{"compound": "Cl occupying the oxygen site in a-InGaZnO4", "system": "oxygen site, original nearest neighbors: Ga 1.82 Å, In 2.10 Å, In 2.11 Å", "method": "DD-PBE0", "remark": "a learned potential made the glass; not checked against measurements; one site in one model", "(1+/1-) transition level below the conduction band [eV]": -0.39}